{"formula": "CdI2-type SiS2", "sg": "P-3m1", "xc": "r2SCAN meta-GGA", "remark": "doubtful: it includes the strain energy of another functional's geometry", "energy relative to the Ibam phase [meV/atom]": 133.1}